First-principles data

When an O-for-C substitution in 4H-SiC in P6$_3$mc, no. 186 (4H polytype, hexagonal (h) C site, charge +2, no free-carrier scattering, 1e20 defects/cm³, averaged over directions) is calculated with r²SCAN + T-matrix and Boltzmann transport (remark: this method missed its lab check on dopants that give free carriers; the defect's scattering is probably a little low), the reduction of the lattice thermal conductivity at 300 K is 44 % and the added thermal resistivity at 300 K is 1.8 m K/kW. We ran r²SCAN + T-matrix and Boltzmann transport on a La-for-Ga substitution in zinc-blende GaAs (neutral, La relaxed off the site, 1e20 defects/cm³) (remark: this method missed its lab check; rough, as an atom is too loosely held to be harmonic) and found that its reduction of the lattice thermal conductivity at 300 K is 61 % and its added thermal resistivity at 300 K is 37 m K/kW.